First-principles data

PET-OMat-S (machine-learned potential) run on Cu3Sn4 in C2/m finished: lowest optical phonon frequency at Γ (imaginary shown as negative) = 49.91 1/cm